Relaxed structures from a DFT study of a Ga vacancy near the interface of Al2SiO5 on GaN(0001)

They can include metastable forms and reference structures, such as a clean host or a free molecule. Learned potentials proposed many of the starting structures, and made any amorphous part.

A periodic cell (Al30Ga74H4N75O76Si15, charge +4, net moment 1 μB), relaxed in r2SCAN:
274
Lattice="11.4785 0 0 -0.4415 11.47 0 0.5053 -0.5656 23.5528" pbc="T T T"
N 3.606 0.923 0.011
N 7.245 8.638 0.031
N 0.455 1.668 0.052
N 8.07 5.568 0.083
N 10.285 7.862 0.065
N 0.999 10.168 0.062
N 9.387 10.893 0.1
N 2.703 3.991 0.202
Ga 8.453 0.737 0.492
Ga 5.39 1.504 0.496
Ga 7.599 3.742 0.54
Ga 4.6 4.562 0.494
Ga 1.357 5.388 0.523
Ga 3.646 7.569 0.493
Ga 5.858 9.859 0.541
Ga 2.226 2.128 0.592
Ga 10.694 3.018 0.629
Ga 9.869 6.023 0.576
Ga 6.715 6.868 0.593
Ga 0.575 8.368 0.641
Ga 2.827 10.558 0.58
Ga 8.939 9.098 0.706
Ga -0.336 11.394 0.728
N 8.461 0.702 2.498
N 5.358 1.463 2.532
N 7.621 3.741 2.531
Ga 2.758 4.05 2.535
N 4.56 4.54 2.543
N 1.403 5.35 2.546
N 3.619 7.595 2.528
N 5.847 9.905 2.532
N 2.301 2.217 2.568
N 10.735 2.971 2.631
N 9.829 6.046 2.561
N 6.738 6.837 2.574
N 0.559 8.353 2.588
N 8.957 9.123 2.638
N 2.751 10.664 2.594
N 0.109 -0.048 2.68
Ga 5.853 3.239 3.129
Ga 8.048 5.54 3.15
Ga 4.96 6.341 3.12
Ga 6.702 0.203 3.172
Ga 3.596 0.973 3.186
Ga 0.599 1.722 3.25
Ga 8.937 2.465 3.164
Ga 11.14 4.779 3.168
Ga 1.893 7.1 3.189
Ga 10.269 7.826 3.207
Ga 7.163 8.624 3.179
Ga 4.086 9.373 3.159
Ga 0.998 10.121 3.225
Ga 9.346 10.917 3.216
N 6.64 0.23 5.148
N 9.02 2.439 5.137
N 5.846 3.222 5.108
N 11.157 4.735 5.133
N 8.032 5.513 5.126
N 4.947 6.335 5.103
N 7.152 8.632 5.146
N 4.05 9.392 5.142
N 1.884 7.08 5.154
N 10.257 7.815 5.169
N 0.968 10.095 5.181
N 9.366 10.918 5.173
N 3.3 1.076 5.348
N 0.888 1.666 5.359
Ga 8.459 0.691 5.81
Ga 5.33 1.503 5.835
Ga 10.766 2.977 5.838
Ga 7.684 3.711 5.769
Ga 9.768 6.044 5.775
Ga 6.751 6.853 5.763
Ga 3.647 7.598 5.811
Ga 0.514 8.352 5.84
Ga 8.921 9.107 5.8
Ga 5.815 9.888 5.801
Ga 4.876 4.635 5.856
Ga 1.187 5.522 5.888
Ga 2.692 10.554 5.871
Ga 11.126 11.298 5.875
N 2.201 1.799 5.965
N 2.255 2.029 7.396
N 8.483 0.662 7.745
N 5.361 1.442 7.739
N 10.694 2.946 7.744
N 7.595 3.703 7.707
N 4.5 4.479 7.686
N 1.423 5.238 7.716
N 9.828 6.002 7.705
N 6.692 6.768 7.703
N 3.637 7.535 7.739
N 8.918 9.061 7.744
N 5.812 9.846 7.743
N 11.544 -0.164 7.802
N 0.557 8.312 7.778
N 2.722 10.55 7.797
Ga 2.75 3.981 8.302
Ga 8.041 5.509 8.325
Ga 6.712 0.162 8.366
Ga 3.656 0.832 8.39
Ga 0.459 1.622 8.374
Ga 8.917 2.438 8.403
Ga 5.837 3.207 8.401
Ga 11.114 4.724 8.403
Ga 4.942 6.286 8.437
Ga 1.896 7.056 8.433
Ga 10.255 7.792 8.387
Ga 7.143 8.557 8.379
Ga 4.078 9.291 8.46
Ga 0.968 10.084 8.526
Ga 9.311 10.825 8.458
N 8.064 5.519 10.232
N 6.693 0.2 10.268
N 3.615 0.886 10.326
N 0.502 1.658 10.303
N 8.939 2.458 10.341
N 5.807 3.24 10.31
N 2.727 3.943 10.252
N 11.156 4.724 10.311
N 1.886 7.012 10.332
N 10.292 7.781 10.307
N 7.126 8.537 10.302
N 4.923 6.224 10.36
N 4.058 9.264 10.389
N 9.291 10.826 10.413
N 0.962 10.13 10.501
Ga 5.388 1.434 10.947
Ga 2.273 2.164 10.876
Ga 7.596 3.772 10.884
Ga 9.815 6.013 10.887
Ga 6.711 6.749 10.915
Ga 5.833 9.853 10.925
Ga 8.418 0.679 10.997
Ga 10.69 2.971 10.995
Ga 1.422 5.254 10.972
Ga 0.56 8.278 10.981
Ga 8.889 8.986 11.032
Ga 11.47 -0.099 11.069
Ga 4.487 4.472 11.05
Ga 3.628 7.495 11.145
Ga 2.797 10.553 11.135
H 9.001 8.615 12.502
O 6.047 10.36 12.604
O 2.226 2.061 12.714
O 7.56 3.807 12.715
O 9.784 5.642 12.707
O 6.837 6.381 12.683
O 8.348 1.065 12.842
O 5.44 1.799 12.784
O 0.959 8.142 12.764
O 11.087 0.36 12.89
O 11.106 3.129 12.863
O 4.117 4.142 12.891
O 1.178 5.412 12.853
O 3.559 7.033 12.898
O 3.321 10.415 12.874
Al 7.101 2.232 13.425
Al 0.617 1.756 13.527
Al 11.125 4.799 13.519
Al 8.186 5.405 13.544
Al 3.851 2.214 13.607
Al 2.139 6.624 13.81
Al 9.504 0.159 13.906
O 8.146 10.068 14.036
Si 6.457 10.068 14.105
Si 0.546 8.801 14.194
Al 6.339 7.027 14.294
Si 4.263 4.743 14.44
O 1.331 10.187 14.42
Si 2.871 10.77 14.378
O 10.484 8.86 14.463
O 3.44 0.869 14.625
O 8.114 7.004 14.629
O 5.924 8.639 14.604
O 5.558 5.563 14.826
O 8.813 4.439 14.879
Al 8.834 8.601 14.878
O 6.479 -0.276 15.149
O 7.113 2.413 15.085
O 4.079 3.23 15.122
O 2.941 5.492 15.101
O 1.158 7.529 15.089
O 0.801 1.755 15.192
O 11.215 5.24 15.281
O 9.748 0.768 15.465
O 3.557 10.269 15.837
Si 9.787 4.759 16.058
Al 0.095 6.767 16.448
O 8.624 9.181 16.455
Al 5.618 -0.37 16.643
Al 1.079 0.868 16.589
Si 6.693 2.453 16.583
O 5.327 1.535 16.848
Al 3.658 2.409 16.767
O 10.122 3.411 16.947
O 0.759 10.612 16.874
Al 9.511 1.355 17.02
O 1.761 3.524 17.033
Al 2.769 5.05 16.977
O 9.703 6.138 16.953
O 6.645 3.902 17.241
O 2.709 0.998 17.302
O 1.461 6.192 17.43
O 11.162 8.173 17.404
Al 2.66 10.654 17.385
O 7.797 1.62 17.531
O 4.03 3.913 17.734
O 3.899 6.645 17.696
O 6.708 6.821 17.733
Al 0.243 3.265 17.796
Si 8.142 9.704 17.85
O 6.533 10.14 17.755
O 11.312 1.408 17.912
Si 0.396 9.45 17.968
O 9.375 -0.276 18.228
Al 8.435 6.774 18.22
O 2.03 9.082 18.19
O 4.214 10.822 18.207
Al 2.41 7.353 18.428
Si 5.32 6.935 18.523
Al 5.575 4.108 18.587
O 8.425 8.469 18.879
Al 5.444 10.096 19.212
O 11.264 10.206 19.228
Al 10.756 0.147 19.253
O 11.339 4.088 19.311
O 8.828 5.343 19.272
O 4.965 8.326 19.326
Al 7.531 1.731 19.365
O 9.142 2.564 19.498
O 5.399 5.609 19.554
O 6.188 2.829 19.663
Si 9.725 4.115 19.702
O 7.091 0.089 19.945
O 2.077 6.972 20.036
O 10.685 0.915 20.907
O 5.349 10.064 21.097
O 1.782 -0.347 21.32
O 1.435 2.58 21.332
O 10.058 3.849 21.341
O 9.393 7.314 21.305
O 6.369 7.52 21.347
O 7.644 1.942 21.37
Al 0.435 4.245 21.448
O 2.334 4.749 21.356
Al 5.693 5.893 21.448
O 2.929 9.03 21.393
O 8.055 9.912 21.37
Al 9.422 2.15 21.521
O 4.611 2.651 21.49
Si 6.251 2.939 21.483
O 6.706 4.482 21.527
O 0.294 6.047 21.472
Si 2.431 6.389 21.476
O 4.067 6.689 21.515
Al 4.628 8.449 21.467
O 0.232 8.678 21.476
Si 6.755 10.845 21.472
Al 0.827 0.998 21.73
Al 7.945 8.181 21.65
Al 3.045 3.232 21.826
Si 10.878 7.335 21.847
Si 1.527 9.611 21.816
H 4.086 0.328 22.541
H 8.539 5.001 22.614
H 9.907 10.259 22.631
N 7.177 -0.323 23.277
N 9.477 1.94 23.444
N 6.345 2.69 23.447
N 2.318 6.575 23.362
N 11.673 4.178 23.485
N 5.493 5.759 23.526
N 4.64 8.764 23.497

A periodic cell (Al30Ga74H4N75O76Si15, charge +2, net moment 1 μB), relaxed in r2SCAN:
274
Lattice="11.4785 0 0 -0.4415 11.47 0 0.5053 -0.5656 23.5528" pbc="T T T"
N 7.246 8.641 0.046
N 3.588 0.952 0.056
N 0.48 1.687 0.078
N 2.707 3.997 0.108
N 8.078 5.573 0.084
N 10.286 7.867 0.073
N 1 10.169 0.069
N 9.397 10.904 0.108
Ga 8.457 0.746 0.505
Ga 5.382 1.515 0.517
Ga 7.586 3.75 0.548
Ga 4.536 4.553 0.542
Ga 3.644 7.572 0.519
Ga 1.413 5.343 0.585
Ga 9.88 6.026 0.6
Ga 6.711 6.862 0.61
Ga 5.855 9.863 0.561
Ga 2.823 10.584 0.611
Ga 2.245 2.218 0.673
Ga 10.698 3.019 0.659
Ga 0.584 8.361 0.653
Ga 8.944 9.107 0.723
Ga -0.32 11.413 0.751
N 8.464 0.708 2.501
N 5.359 1.47 2.535
N 7.616 3.749 2.53
N 3.622 7.608 2.533
N 5.849 9.91 2.539
N 2.309 2.269 2.637
N 10.731 2.976 2.639
N 4.545 4.548 2.559
N 1.425 5.344 2.575
N 9.836 6.049 2.571
N 6.745 6.841 2.579
N 0.561 8.358 2.591
N 8.962 9.129 2.648
N 2.749 10.68 2.606
N 0.117 -0.037 2.691
Ga 2.773 4.078 3.004
Ga 4.967 6.354 3.146
Ga 6.702 0.213 3.184
Ga 8.933 2.475 3.181
Ga 5.85 3.247 3.152
Ga 11.146 4.781 3.198
Ga 8.054 5.542 3.171
Ga 1.896 7.112 3.215
Ga 10.274 7.83 3.225
Ga 7.166 8.627 3.199
Ga 4.082 9.387 3.179
Ga 9.355 10.926 3.235
Ga 3.594 0.989 3.251
Ga 0.6 1.734 3.311
Ga 0.999 10.125 3.251
N 8.998 2.454 5.144
N 5.807 3.245 5.115
N 11.202 4.736 5.147
N 8.056 5.514 5.134
N 4.957 6.343 5.109
N 4.049 9.409 5.15
N 6.646 0.233 5.152
N 1.888 7.076 5.162
N 10.259 7.81 5.176
N 7.154 8.623 5.157
N 0.964 10.068 5.194
N 9.374 10.919 5.185
N 3.331 1.049 5.336
N 0.845 1.652 5.359
Ga 8.462 0.697 5.808
Ga 5.299 1.507 5.815
Ga 10.781 2.969 5.82
Ga 7.631 3.726 5.767
Ga 4.584 4.584 5.756
Ga 1.432 5.328 5.782
Ga 9.821 6.022 5.777
Ga 6.738 6.822 5.767
Ga 3.65 7.607 5.797
Ga 0.531 8.31 5.844
Ga 8.927 9.103 5.801
Ga 5.816 9.889 5.801
N 2.25 2.026 5.881
Ga 2.681 10.594 5.87
Ga 11.156 11.32 5.878
N 2.263 2.059 7.466
N 8.482 0.658 7.747
N 5.356 1.436 7.73
N 10.697 2.937 7.737
N 7.593 3.7 7.707
N 4.486 4.473 7.67
N 1.439 5.223 7.694
N 9.83 5.997 7.709
N 6.695 6.764 7.708
N 3.64 7.532 7.731
N 8.918 9.055 7.748
N 5.813 9.844 7.745
N 11.542 -0.175 7.815
N 0.558 8.3 7.785
N 2.722 10.542 7.806
Ga 0.491 1.619 8.348
Ga 2.737 3.922 8.274
Ga 8.045 5.503 8.309
Ga 6.703 0.167 8.352
Ga 3.628 0.846 8.363
Ga 8.924 2.44 8.382
Ga 5.819 3.217 8.36
Ga 11.144 4.722 8.358
Ga 4.934 6.255 8.397
Ga 1.895 7.02 8.395
Ga 10.259 7.784 8.377
Ga 7.141 8.55 8.368
Ga 4.07 9.285 8.446
Ga 9.316 10.821 8.447
Ga 0.97 10.072 8.513
N 8.066 5.513 10.225
N 6.693 0.196 10.264
N 3.615 0.88 10.323
N 0.502 1.649 10.301
N 8.94 2.456 10.331
N 5.805 3.235 10.289
N 2.726 3.932 10.256
N 11.162 4.718 10.29
N 4.924 6.215 10.34
N 1.89 7.003 10.314
N 10.294 7.775 10.306
N 7.127 8.533 10.299
N 4.061 9.258 10.385
N 9.289 10.819 10.414
N 0.963 10.121 10.503
Ga 5.383 1.435 10.922
Ga 2.273 2.157 10.867
Ga 7.59 3.764 10.858
Ga 1.431 5.242 10.941
Ga 9.821 6.001 10.86
Ga 6.706 6.74 10.89
Ga 5.833 9.849 10.909
Ga 11.471 -0.103 11.05
Ga 8.419 0.679 10.977
Ga 10.696 2.966 10.965
Ga 4.478 4.462 11.018
Ga 0.57 8.267 10.962
Ga 8.891 8.977 11.023
Ga 3.632 7.482 11.117
Ga 2.801 10.552 11.115
H 8.996 8.604 12.496
O 6.028 10.341 12.602
O 2.225 2.056 12.716
O 7.556 3.807 12.698
O 9.787 5.637 12.695
O 6.84 6.387 12.67
O 8.34 1.065 12.832
O 5.438 1.797 12.773
O 1.186 5.41 12.838
O 0.966 8.132 12.761
O 11.083 0.355 12.887
O 11.104 3.126 12.854
O 4.123 4.14 12.882
O 3.565 7.038 12.885
O 3.313 10.426 12.869
Al 7.095 2.236 13.409
Al 0.613 1.753 13.511
Al 11.136 4.798 13.49
Al 8.185 5.406 13.515
Al 3.852 2.217 13.593
Al 2.137 6.633 13.781
Al 9.5 0.164 13.889
O 8.143 10.072 14.019
Si 6.454 10.065 14.097
Si 0.55 8.797 14.186
Al 6.344 7.027 14.278
Si 4.262 4.748 14.423
O 1.334 10.183 14.421
Si 2.872 10.776 14.37
O 10.488 8.861 14.46
O 3.445 0.875 14.628
O 8.119 7.011 14.617
O 5.933 8.636 14.614
O 5.554 5.57 14.817
O 8.774 4.451 14.875
Al 8.833 8.609 14.859
O 6.478 -0.283 15.148
O 7.104 2.402 15.075
O 4.08 3.235 15.113
O 2.94 5.497 15.088
O 1.156 7.523 15.084
O 0.792 1.734 15.181
O 11.202 5.233 15.26
O 9.734 0.757 15.458
O 3.557 10.271 15.833
Si 9.773 4.751 16.034
Al 0.095 6.756 16.44
O 8.627 9.206 16.434
Al 5.619 -0.37 16.641
Al 1.076 0.849 16.577
Si 6.687 2.45 16.574
O 5.321 1.531 16.841
Al 3.647 2.409 16.751
O 10.115 3.382 16.891
O 9.704 6.12 16.949
O 0.761 10.597 16.869
Al 9.508 1.365 17.008
O 1.771 3.517 16.992
Al 2.777 5.05 16.96
O 6.631 3.903 17.224
O 2.705 0.99 17.296
O 1.464 6.185 17.423
O 11.163 8.161 17.402
Al 2.662 10.646 17.381
O 7.794 1.623 17.527
Al 0.242 3.258 17.742
O 4.025 3.907 17.732
O 3.898 6.638 17.694
O 6.712 6.805 17.734
Si 8.15 9.707 17.838
O 6.54 10.145 17.757
O 11.315 1.403 17.894
Si 0.396 9.44 17.967
O 9.379 -0.274 18.229
Al 8.437 6.758 18.222
O 2.03 9.071 18.185
O 4.216 10.816 18.205
Al 2.41 7.341 18.436
Si 5.322 6.927 18.524
Al 5.574 4.107 18.585
O 8.439 8.462 18.85
O 11.329 4.106 19.221
Al 5.449 10.09 19.215
O 11.262 10.206 19.218
Al 10.76 0.154 19.257
O 8.83 5.334 19.276
O 4.975 8.326 19.305
Al 7.54 1.74 19.373
O 9.157 2.561 19.484
O 5.391 5.607 19.555
O 6.205 2.841 19.651
Si 9.752 4.111 19.683
O 7.095 0.097 19.956
O 2.072 6.983 20.047
O 10.689 0.914 20.914
O 5.351 10.058 21.093
O 1.764 -0.345 21.325
O 1.424 2.586 21.324
O 10.103 3.841 21.318
O 2.334 4.748 21.322
O 9.393 7.322 21.31
O 7.656 1.967 21.368
O 4.615 2.617 21.442
O 6.363 7.521 21.359
O 2.928 9.049 21.388
O 8.048 9.9 21.367
Al 9.434 2.155 21.533
Si 6.245 2.942 21.499
Al 0.456 4.249 21.533
O 6.695 4.487 21.524
Al 5.681 5.896 21.478
O 0.291 6.047 21.482
Si 2.426 6.382 21.487
O 4.061 6.699 21.515
Al 4.618 8.46 21.509
O 0.235 8.677 21.48
Si 6.755 10.841 21.481
Al 7.94 8.175 21.682
Al 0.832 1.008 21.762
Al 3.055 3.226 21.793
Si 1.526 9.617 21.832
Si 10.878 7.338 21.863
H 4.046 0.381 22.587
H 8.549 5.012 22.616
H 9.922 10.267 22.641
N 7.176 -0.315 23.276
N 9.48 1.951 23.448
N 6.325 2.705 23.448
N 2.32 6.557 23.373
N 11.694 4.184 23.518
N 5.485 5.753 23.54
N 4.633 8.776 23.508

A periodic cell (Al30Ga74H4N75O76Si15, charge +1, net moment 2 μB), relaxed in r2SCAN:
274
Lattice="11.4785 0 0 -0.4415 11.47 0 0.5053 -0.5656 23.5528" pbc="T T T"
N 3.591 0.921 0.023
N 7.24 8.607 0.035
N 0.996 10.131 0.027
N 0.471 1.663 0.058
N 2.697 3.962 0.081
N 8.075 5.554 0.073
N 10.285 7.846 0.056
N 9.383 10.871 0.07
Ga 8.461 0.724 0.49
Ga 5.394 1.495 0.475
Ga 7.574 3.735 0.539
Ga 3.64 7.532 0.521
Ga 10.685 3.01 0.627
Ga 4.516 4.518 0.558
Ga 1.411 5.3 0.603
Ga 9.878 6.004 0.595
Ga 6.699 6.829 0.613
Ga 0.586 8.33 0.645
Ga 5.851 9.832 0.55
Ga 2.821 10.543 0.562
Ga 2.246 2.19 0.665
Ga 8.938 9.079 0.712
Ga -0.329 11.372 0.698
N 8.478 0.688 2.479
N 5.409 1.447 2.459
N 7.603 3.741 2.513
N 4.521 4.498 2.533
N 3.618 7.556 2.528
N 5.848 9.88 2.525
N 2.757 10.605 2.53
N 2.301 2.188 2.617
N 10.693 2.984 2.579
N 1.421 5.298 2.559
N 9.828 6.039 2.561
N 6.726 6.811 2.576
N 0.563 8.331 2.584
N 8.949 9.1 2.633
N -0.34 11.372 2.62
Ga 3.658 0.912 3.133
Ga 5.838 3.227 3.146
Ga 2.754 4.002 3.129
Ga 6.722 0.185 3.158
Ga 0.533 1.7 3.201
Ga 8.915 2.468 3.162
Ga 11.143 4.77 3.2
Ga 8.048 5.527 3.17
Ga 4.95 6.287 3.157
Ga 1.885 7.06 3.219
Ga 10.274 7.815 3.221
Ga 7.158 8.594 3.194
Ga 4.082 9.335 3.161
Ga 1.008 10.111 3.22
Ga 9.356 10.895 3.214
N 6.734 0.179 5.129
N 3.812 0.75 5.06
N 0.323 1.631 5.123
N 8.921 2.466 5.129
N 5.842 3.23 5.117
N 2.798 4.223 5.058
N 8.048 5.526 5.136
N 4.955 6.293 5.125
N 4.076 9.339 5.136
N 11.137 4.767 5.156
N 1.866 7.07 5.174
N 10.266 7.829 5.174
N 7.157 8.595 5.152
N 0.988 10.112 5.18
N 9.366 10.885 5.168
Ga 8.495 0.69 5.797
Ga 5.433 1.473 5.797
Ga 10.662 3.019 5.812
Ga 7.602 3.746 5.768
Ga 4.555 4.511 5.79
Ga 1.393 5.297 5.815
Ga 9.809 6.045 5.779
Ga 6.716 6.804 5.767
Ga 3.644 7.556 5.796
Ga 0.546 8.336 5.831
Ga 8.921 9.092 5.796
Ga 5.831 9.864 5.786
Ga 2.738 10.571 5.842
Ga 11.576 -0.139 5.859
N 8.501 0.686 7.745
N 5.384 1.462 7.732
N 10.688 2.982 7.749
N 7.595 3.732 7.722
N 4.506 4.509 7.73
N 1.427 5.277 7.749
N 9.83 6.035 7.722
N 6.704 6.795 7.717
N 3.642 7.556 7.742
N 8.928 9.089 7.75
N 5.823 9.867 7.741
N 11.563 -0.108 7.808
N 0.564 8.358 7.784
N 2.743 10.602 7.793
N 2.297 2.2 8.073
Ga 8.05 5.534 8.318
Ga 6.723 0.189 8.351
Ga 3.678 0.879 8.437
Ga 0.462 1.679 8.426
Ga 8.922 2.473 8.389
Ga 5.822 3.247 8.384
Ga 2.762 4.055 8.417
Ga 11.145 4.762 8.384
Ga 4.949 6.285 8.411
Ga 1.886 7.065 8.403
Ga 10.27 7.821 8.374
Ga 7.152 8.577 8.367
Ga 4.076 9.314 8.436
Ga 9.338 10.856 8.442
Ga 0.987 10.13 8.5
N 8.071 5.546 10.24
N 6.71 0.224 10.268
N 8.942 2.488 10.344
N 5.809 3.263 10.322
N 11.163 4.753 10.325
N 1.892 7.051 10.332
N 10.302 7.811 10.308
N 7.139 8.566 10.303
N 3.643 0.9 10.403
N 0.485 1.686 10.383
N 2.741 4.013 10.382
N 4.936 6.256 10.365
N 4.068 9.291 10.385
N 9.305 10.851 10.417
N 0.976 10.166 10.504
Ga 2.283 2.201 10.894
Ga 7.594 3.796 10.867
Ga 9.825 6.04 10.871
Ga 6.715 6.777 10.901
Ga 5.842 9.88 10.906
Ga 8.435 0.708 10.979
Ga 5.409 1.461 10.957
Ga 10.685 3.008 11.006
Ga 1.425 5.303 10.988
Ga 0.575 8.315 10.962
Ga 8.902 9.011 11.02
Ga 11.479 -0.076 11.078
Ga 4.505 4.51 11.072
Ga 3.637 7.517 11.127
Ga 2.814 10.574 11.142
H 9.006 8.639 12.496
O 6.024 10.367 12.605
O 7.569 3.832 12.711
O 9.787 5.677 12.712
O 6.833 6.404 12.684
O 8.352 1.087 12.841
O 5.456 1.815 12.808
O 2.231 2.09 12.752
O 0.957 8.177 12.764
O 11.087 0.37 12.919
O 11.095 3.157 12.899
O 4.159 4.158 12.929
O 1.178 5.451 12.881
O 3.566 7.063 12.899
O 3.316 10.4 12.897
Al 7.113 2.261 13.421
Al 0.615 1.779 13.53
Al 11.129 4.833 13.513
Al 8.187 5.431 13.523
Al 3.863 2.234 13.615
Al 2.155 6.649 13.812
Al 9.503 0.182 13.902
O 8.139 10.092 14.022
Si 6.45 10.085 14.098
Si 0.549 8.819 14.193
Al 6.343 7.045 14.29
O 1.328 10.207 14.442
Si 2.873 10.781 14.387
Si 4.278 4.758 14.465
O 10.489 8.877 14.478
O 3.46 0.88 14.637
O 8.118 7.033 14.627
O 5.929 8.655 14.612
O 8.775 4.473 14.881
O 5.563 5.593 14.856
Al 8.832 8.63 14.862
O 7.116 2.41 15.088
O 4.084 3.244 15.147
O 2.951 5.51 15.115
O 1.16 7.544 15.092
O 6.472 -0.273 15.158
O 0.794 1.745 15.201
O 11.2 5.252 15.284
O 9.734 0.764 15.475
O 3.552 10.272 15.85
Si 9.767 4.761 16.048
Al 0.097 6.764 16.445
O 8.625 9.232 16.432
Al 1.067 0.842 16.586
Si 6.678 2.447 16.582
Al 5.614 -0.368 16.652
O 5.311 1.53 16.847
Al 3.636 2.411 16.771
O 10.11 3.383 16.888
O 0.759 10.593 16.88
Al 9.498 1.375 17.023
O 1.771 3.523 17
Al 2.778 5.056 16.985
O 9.692 6.125 16.964
O 6.619 3.903 17.224
O 2.695 0.989 17.308
O 1.46 6.192 17.432
O 11.154 8.163 17.404
Al 2.656 10.647 17.398
O 7.778 1.611 17.528
Al 0.239 3.254 17.739
O 3.89 6.625 17.697
O 6.706 6.8 17.73
O 4.017 3.901 17.755
Si 8.142 9.709 17.841
O 6.529 10.137 17.756
O 11.311 1.401 17.898
Si 0.388 9.437 17.975
O 9.365 -0.272 18.238
Al 8.427 6.748 18.231
O 2.023 9.07 18.198
O 4.211 10.818 18.218
Si 5.319 6.913 18.524
Al 2.411 7.342 18.45
Al 5.573 4.094 18.595
O 8.434 8.455 18.839
O 11.32 4.106 19.209
Al 5.442 10.077 19.218
O 11.242 10.201 19.218
Al 10.748 0.154 19.259
O 8.815 5.315 19.271
O 4.961 8.314 19.291
Al 7.539 1.723 19.38
O 9.162 2.544 19.45
O 6.202 2.819 19.637
O 5.389 5.595 19.55
Si 9.744 4.094 19.674
O 7.093 0.075 19.955
O 2.067 6.969 20.053
O 10.68 0.902 20.911
O 5.354 10.03 21.085
O 1.749 -0.37 21.298
O 7.66 1.96 21.342
O 1.417 2.563 21.296
O 10.095 3.818 21.303
O 2.329 4.724 21.296
O 9.389 7.296 21.293
O 6.36 7.495 21.338
O 8.05 9.861 21.342
O 4.611 2.609 21.413
O 0.232 8.647 21.442
O 2.935 9.046 21.356
Al 9.43 2.139 21.535
Si 6.242 2.931 21.5
Al 0.453 4.23 21.527
O 6.703 4.474 21.497
Al 5.677 5.873 21.49
O 0.281 6.022 21.461
Si 2.425 6.351 21.487
O 4.057 6.675 21.499
Al 4.616 8.433 21.502
Si 6.761 10.805 21.472
Al 7.936 8.141 21.68
Al 0.831 0.989 21.75
Al 3.049 3.203 21.779
Si 10.875 7.314 21.847
Si 1.521 9.589 21.801
H 4.045 0.36 22.554
H 8.542 5 22.605
H 9.888 10.227 22.603
N 7.184 -0.344 23.251
N 9.465 1.931 23.431
N 6.319 2.691 23.41
N 2.317 6.522 23.362
N 11.691 4.169 23.491
N 5.479 5.716 23.522
N 4.636 8.732 23.482
